Task: estimate the PBEsol result for the type A step edge (close-packed, square-microfaceted) on the titanium-terminated (111) face of TiN (space group Fm3̄m) (no reconstruction, monolayer-high) (remark: the same calculation in r2SCAN+rVV10 missed its lab check; the unreconstructed terrace may be unstable against steps).
Answer: step formation energy per length (extrapolated to an isolated step from terraces 4.3 to 12.0 Å wide) -207.6 meV/Å